Computed values

orthorhombic Cr2O3 (No. 71), (010)-oriented surface, 3.9 Å slab
functional: HSE06
remark: not the ground state
net magnetic moment: 1.2 μB/atom

monoclinic BaCaCo5Ge4 (No. 8)
functional: GAM
net magnetic moment: 0.2 μB/atom

monoclinic MoBr4 (No. 12)
functional: vdW-DF
net magnetic moment: 0.2 μB/atom

monoclinic Hf3VS4Se4 (No. 6), two-dimensional structure, number of layers: 2
functional: rVV10
net magnetic moment: 0.1 μB/atom

beta-HCoO2, (11-20)-oriented surface, 11.4 Å slab
functional: HSE06
net magnetic moment: 0.2 μB/atom

Ru3Co2Ni (P3m1), (11-20) surface, 6.6 Å film
functional: LDA
net magnetic moment: 0.6 μB/atom

monoclinic TiAgIn (No. 12), (100)-oriented surface, 7.1 Å slab
functional: HSE12
net magnetic moment: 0.3 μB/atom

orthorhombic AgCoF4 (No. 65)
functional: PBEsol
remark: not the ground state
net magnetic moment: 0.6 μB/atom

Cs2MoOF5, (100)-oriented film, film thickness ~10 Å, {110}-oriented with respect to the parent cubic axes, Br in place of the outermost F
functional: vdW-DF-cx
net magnetic moment: 0.1 μB/atom

CrPdAs (Pnma), (001) surface, 7.5 Å film
functional: HSE06
net magnetic moment: 1.1 μB/atom

CdI2-type CoBr2
functional: HSE06
net magnetic moment: 1.0 μB/atom

CoCu8 (I4/mmm), (100) surface, 11.3 Å film
functional: HSE06
net magnetic moment: 0.2 μB/atom

hexagonal EuCdSn (No. 186), (10-10)-oriented surface, 4.2 Å slab
functional: HISS
net magnetic moment: 2.3 μB/atom

cubic Hf2FeCu (No. 225), (110)-oriented surface, 4.5 Å slab
functional: r²SCAN+rVV10
net magnetic moment: 0.1 μB/atom

MgVN2 (R-3m), (11-20) surface, 5.8 Å film
functional: r²SCAN+D3(BJ)-ATM
net magnetic moment: 0.2 μB/atom

tetragonal Hf5Mn4Fe (No. 123), (101)-oriented surface, 12.2 Å slab
functional: r²SCAN
remark: doubtful
net magnetic moment: 1.0 μB/atom

rhombohedral RbK2TiCl6 (No. 148)
functional: LDA
net magnetic moment: 0.1 μB/atom

monoclinic Cs4RuO4 (No. 12), (010)-oriented surface, 13.2 Å slab
functional: LDA
net magnetic moment: 0.2 μB/atom

hexagonal FeB4 (No. 194), (10-10)-oriented surface, 4.9 Å slab
functional: r²SCAN
net magnetic moment: 0.5 μB/atom

FePt2Ni, (100) film, about 9 Å thick, with Ru for the outermost Fe
functional: r²SCAN
net magnetic moment: 1.1 μB/atom

CrSbS3 (Pnma), (001) surface, 18.8 Å film
functional: r²SCAN
net magnetic moment: 0.6 μB/atom

monoclinic TiMnO4 (No. 13), (001)-oriented surface, 7.3 Å slab
functional: PBEsol+U
remark: not the ground state
net magnetic moment: 0.5 μB/atom

Co4Ni4Cu5Ru (Pm)
functional: PBEsol
net magnetic moment: 0.6 μB/atom

Mn3N2, (101)-oriented film, ca. 11 Å thick, outermost manganese exchanged for cobalt
functional: vdW-DF-C09
net magnetic moment: 0.9 μB/atom

Fe2Pd8Ag, (100)-oriented film, approximately 13 Å thick, indexed in the ordered unit cell, with Mn on the outermost Fe sites
functional: HSE06
net magnetic moment: 0.9 μB/atom

tetragonal Fe14CoNi (No. 139)
functional: WC
net magnetic moment: 2.1 μB/atom

Ti2Ag3 (P4/nmm), (100) surface, 6.7 Å film
functional: r²SCAN
net magnetic moment: 0.5 μB/atom

MnCo3Al4 (P4/mmm)
functional: PBEsol
net magnetic moment: 0.2 μB/atom

trigonal UV2O6 (No. 162)
functional: LDA+U
net magnetic moment: 0.4 μB/atom

HfTi2Sb, (001)-oriented film, approximately 8 Å thick, indexed in the ordered unit cell, with Zr on the outermost Ti sites
functional: PBEsol
remark: doubtful
net magnetic moment: 0.1 μB/atom

tetragonal FeCoNi (No. 123), (110)-oriented surface, 3.5 Å slab
functional: PBEsol
net magnetic moment: 1.8 μB/atom

MnFe8 (I4/mmm), (100) surface, 8.4 Å film
functional: r²SCAN
net magnetic moment: 2.7 μB/atom